{"formula": "AgIn2", "sg": "#160", "case": "+1.5% strain applied along the [11-20] axis", "xc": "GGA-PBE", "calculated band gap [eV]": 0.00, "measured": "unstrained AgIn2 (C16, I4/mcm): band gap = 0 eV (a metal, no gap)"}